{"compound": "Ca3Ag2Zn", "space_group": "P4/mmm", "system": "Ca-site Sc (next to 4 Ag and 4 Zn), 1 in 12", "method": "hybrid DFT (HSE06)", "density of states within about 0.4 eV of the Fermi energy [states/eV per atom]": 0.564}
{"compound": "BaMg2PtAg", "space_group": "Fmm2", "method": "DFT-PBEsol", "density of states within about 0.4 eV of the Fermi energy [states/eV per atom]": 0.441}
{"compound": "LiSrZnF6", "space_group": "P312", "method": "DFT-PBEsol", "density of states within about 0.4 eV of the Fermi energy [states/eV per atom]": 0.677}
{"compound": "WPt2Ge3", "space_group": "Pmc21", "method": "DFT (LDA)", "density of states within about 0.4 eV of the Fermi energy [states/eV per atom]": 0.250}
{"compound": "HfZr7S4", "space_group": "Cmc21", "system": "far pair", "method": "HISS", "density of states within about 0.4 eV of the Fermi energy [states/eV per atom]": 0.320}
{"compound": "ZrV2Ga4", "space_group": "I4/mmm", "method": "DFT-PBEsol", "density of states within about 0.4 eV of the Fermi energy [states/eV per atom]": 0.481, "modulus of rigidity (Hill average) [GPa]": 98.04, "Young's modulus (Voigt–Reuss–Hill average) [GPa]": 240.6, "stiffness matrix element C11 [GPa]": 259.8, "stiffness matrix element C12 [GPa]": 125.2, "stiffness matrix element C13 [GPa]": 72.78}
{"compound": "TaNb2SiC4", "space_group": "P3m1", "method": "r2SCAN+SOC", "density of states within about 0.4 eV of the Fermi energy [states/eV per atom]": 0.395}
{"compound": "CoNi3Cu4", "space_group": "P-4m2", "system": "Co-site Mn, 1 in 4", "method": "DFT (r2SCAN)", "density of states within about 0.4 eV of the Fermi energy [states/eV per atom]": 0.762, "spin polarization ratio near the Fermi energy [%]": -53.78, "net spin magnetization integrated over the cell [μB]": 15.18, "maximum spin magnetic moment on a single atom [μB]": 3.808}
{"compound": "A15 Mo3Pt", "method": "optB88-vdW", "density of states within about 0.4 eV of the Fermi energy [states/eV per atom]": 0.995}
{"compound": "NbVMn2", "space_group": "P4/mmm", "method": "hybrid DFT (HSE06)", "density of states within about 0.4 eV of the Fermi energy [states/eV per atom]": 0.239}
{"compound": "Hf2GeSb", "space_group": "R3m", "system": "neutral N in an interstitial position, 28-atom cell", "method": "hybrid DFT (HSE06)", "density of states within about 0.4 eV of the Fermi energy [states/eV per atom]": 0.359}
{"compound": "NiAgCu2Al6", "space_group": "Cm", "system": "neutral Al vacancy (site 4 of 6), 30-atom cell", "method": "vdW-DF2", "density of states within about 0.4 eV of the Fermi energy [states/eV per atom]": 0.236}
{"compound": "Si2CGe", "space_group": "Pmc21", "system": "neutral Si vacancy (site 3 of 4), 32-atom cell", "method": "DFT-PBEsol", "density of states within about 0.4 eV of the Fermi energy [states/eV per atom]": 0.148}
{"compound": "TiFeP", "space_group": "P-62m", "method": "optB88-vdW", "density of states within about 0.4 eV of the Fermi energy [states/eV per atom]": 0.746}
{"compound": "Y4SiPTe2", "space_group": "P2/m", "system": "neutral Te vacancy (site 1 of 2), 32-atom cell", "method": "DFT (LDA)", "density of states within about 0.4 eV of the Fermi energy [states/eV per atom]": 0.381}
{"compound": "SrCu12", "space_group": "C2/m", "system": "neutral Cu vacancy (12-fold site), 26-atom cell", "method": "r2SCAN+rVV10+SOC", "density of states within about 0.4 eV of the Fermi energy [states/eV per atom]": 0.323}